Calculated properties

Q: What does GW (G0W0@r2SCAN) give for Sb_Se in Al2CuAsSe2 (I-4m2, tetragonal) (1 in every 10 substituted)?
A: The theoretical largest Eg near the Fermi energy is 0.600 eV and the theoretical energy separation between the highest filled and lowest empty states is 0.531 eV.

Q: What does hybrid DFT (HSE06) give for neutral Va_P (site 3 of 4) in Ga6InP7 (Imm2, orthorhombic) (28-atom supercell)?
A: The theoretical largest Eg near the Fermi energy is 0.413 eV and the theoretical energy separation between the highest filled and lowest empty states is 0.000 eV.